Calculated properties

TaGe2, thin film exposing the (0001) face, about 9 Å thick, with aluminum in place of the outermost germanium by PBEsol -> mean distance to the nearest neighbour 2.636 Å, height between the outermost atoms 7.022 Å, distance from a replaced site to the nearest atom of the rest of the film 2.726 Å
cubic K2SiF6(110), t_film = 5.7 Å by PBEsol -> mean distance to the nearest neighbour 1.921 Å, distance between the film's outermost nuclei 4.954 Å, shortest distance between two atoms 1.685 Å
FeB-type TiSi(001) (Pnma), t_film = 10.0 Å by PBE -> mean distance to the nearest neighbour 2.468 Å, distance between the film's outermost nuclei 9.196 Å, shortest distance between two atoms 2.381 Å
Ag, thin film exposing the (0001) face, about 7 Å thick, with copper in place of the outermost silver by PBEsol -> mean distance to the nearest neighbour 2.655 Å, height between the outermost atoms 4.166 Å, distance from a replaced site to the nearest atom of the rest of the film 2.655 Å
VCoCu (I4mm), (100) surface, 6.0 Å film by PBE -> mean distance to the nearest neighbour 2.351 Å, distance between the film's outermost nuclei 4.674 Å, shortest distance between two atoms 2.276 Å
orthorhombic Bi2Se3 (Pnma), sheet, 1 layer by r²SCAN+D3(BJ) -> mean distance to the nearest neighbour 2.773 Å, height between the outermost atoms 6.305 Å, lattice constant a 4.128 Å, lattice constant b 10.03 Å
arsenolamprite (As), free-standing 2D crystal, 5L by PBE+D3(BJ) -> mean distance to the nearest neighbour 2.487 Å, height between the outermost atoms 24.10 Å, mean spacing of the layers 5.415 Å
ZnGeN2(11-20) (R3m), t_film = 8.1 Å by PBE -> mean distance to the nearest neighbour 1.865 Å, distance between the film's outermost nuclei 6.997 Å, shortest distance between two atoms 1.757 Å
Sb2Te3 (R-3m), free-standing 2D crystal, 3L by PBE+D3(BJ) -> mean distance to the nearest neighbour 3.030 Å, height between the outermost atoms 27.41 Å, mean spacing of the layers 10.02 Å
HfTi3N2 (Amm2), (010) surface, 13.9 Å film by PBEsol -> mean distance to the nearest neighbour 2.070 Å, distance between the film's outermost nuclei 12.93 Å, shortest distance between two atoms 1.993 Å
In2GaTe2Se(11-20) (P3m1), t_film = 8.4 Å by r2SCAN -> mean distance to the nearest neighbour 2.760 Å, distance between the film's outermost nuclei 6.941 Å, shortest distance between two atoms 2.423 Å
Ni3IrGe2Si2 (I4mm), (100) surface, 9.3 Å film by PBE -> mean distance to the nearest neighbour 2.366 Å, distance between the film's outermost nuclei 7.374 Å, shortest distance between two atoms 2.305 Å
eta-AuSn4(001) (Ccce), t_film = 10.0 Å by PBE -> mean distance to the nearest neighbour 2.822 Å, distance between the film's outermost nuclei 8.915 Å, shortest distance between two atoms 2.765 Å
HfTi3 (P63/mmc), (0001) surface, 4.7 Å film by r2SCAN -> mean distance to the nearest neighbour 2.684 Å, distance between the film's outermost nuclei 2.867 Å, shortest distance between two atoms 2.621 Å
Cd2SeTe (P3m1), (11-20) surface, 6.8 Å film by PBE -> mean distance to the nearest neighbour 2.674 Å, distance between the film's outermost nuclei 5.056 Å, shortest distance between two atoms 2.600 Å
ordered Ge0.5Si0.5O2(010) (Cmmm), t_film = 9.3 Å by PBE -> mean distance to the nearest neighbour 1.814 Å, distance between the film's outermost nuclei 8.504 Å, shortest distance between two atoms 1.712 Å